1. tetragonal IrNi<sub>3</sub>La<sub>2</sub>As<sub>4</sub> in P-4m2: DFT (r2SCAN) EFG tensor eigenvalue V<sub>zz</sub> for Ir -13.1 ×10²¹ V/m², Ir-site field-gradient asymmetry parameter 0.00
2. orthorhombic IrNi<sub>3</sub>Ge<sub>2</sub> in Pmc2<sub>1</sub>: DFT (r2SCAN) EFG tensor eigenvalue V<sub>zz</sub> for Ir -5.90 ×10²¹ V/m², Ir-site field-gradient asymmetry parameter 0.30, modulus of the iridium nuclear quadrupole coupling e²Qq/h 116 MHz, position of the highest-frequency peak in the iridium NQR spectrum 59.1 MHz
3. Zr2IrCu in P21/m: DFT (r2SCAN) EFG tensor eigenvalue V<sub>zz</sub> for Ir 28.2 ×10²¹ V/m², Ir-site field-gradient asymmetry parameter 0.48, modulus of the iridium nuclear quadrupole coupling e²Qq/h 556 MHz, position of the highest-frequency peak in the iridium NQR spectrum 288 MHz
4. Ti2Ni2IrPdAl2 in P-4m2: DFT (r2SCAN) EFG tensor eigenvalue V<sub>zz</sub> for Ir -0.90 ×10²¹ V/m², Ir-site field-gradient asymmetry parameter 0.32
5. tetragonal Zn<sub>2</sub>MgSr<sub>5</sub> in I4/mcm: DFT (r2SCAN) EFG tensor eigenvalue V<sub>zz</sub> for Mg -0.49 ×10²¹ V/m², Mg-site field-gradient asymmetry parameter 0.25, modulus of the magnesium nuclear quadrupole coupling e²Qq/h 2.36 MHz, position of the highest-frequency peak in the magnesium NQR spectrum 0.699 MHz, EFG tensor eigenvalue V<sub>zz</sub> for Zn -3.69 ×10²¹ V/m², Zn-site field-gradient asymmetry parameter 0.24
6. monoclinic IrGe<sub>13</sub>Si<sub>17</sub>P in Pm: DFT (r2SCAN) EFG tensor eigenvalue V<sub>zz</sub> for Ir -33.7 ×10²¹ V/m², Ir-site field-gradient asymmetry parameter 0.92, modulus of the iridium nuclear quadrupole coupling e²Qq/h 665 MHz, position of the highest-frequency peak in the iridium NQR spectrum 376 MHz
7. orthorhombic AlZnPt in Cmcm: DFT (r2SCAN) EFG tensor eigenvalue V<sub>zz</sub> for Pt -3.94 ×10²¹ V/m², Pt-site field-gradient asymmetry parameter 0.02
8. Sc3Ir2Ga4 in C2/m: DFT (r2SCAN) EFG tensor eigenvalue V<sub>zz</sub> for Ir 28.1 ×10²¹ V/m², Ir-site field-gradient asymmetry parameter 0.26, modulus of the iridium nuclear quadrupole coupling e²Qq/h 554 MHz, position of the highest-frequency peak in the iridium NQR spectrum 280 MHz
9. Y3IrO in Cmcm: DFT (r2SCAN) EFG tensor eigenvalue V<sub>zz</sub> for Ir 18.6 ×10²¹ V/m², Ir-site field-gradient asymmetry parameter 0.24, modulus of the iridium nuclear quadrupole coupling e²Qq/h 368 MHz, position of the highest-frequency peak in the iridium NQR spectrum 186 MHz
10. hexagonal OsMg<sub>2</sub>LiH<sub>7</sub> in P6<sub>3</sub>/mmc: DFT (r2SCAN) EFG tensor eigenvalue V<sub>zz</sub> for Os -0.23 ×10²¹ V/m², Os-site field-gradient asymmetry parameter 0.00, modulus of the osmium nuclear quadrupole coupling e²Qq/h 4.78 MHz, position of the highest-frequency peak in the osmium NQR spectrum 2.39 MHz
11. monoclinic AuNiLa<sub>2</sub> in P2<sub>1</sub>/m: DFT (r2SCAN) EFG tensor eigenvalue V<sub>zz</sub> for Au 24.4 ×10²¹ V/m², Au-site field-gradient asymmetry parameter 0.46
12. orthorhombic PtCeSi<sub>2</sub> in Cmcm: DFT (r2SCAN) EFG tensor eigenvalue V<sub>zz</sub> for Pt -2.84 ×10²¹ V/m², Pt-site field-gradient asymmetry parameter 0.82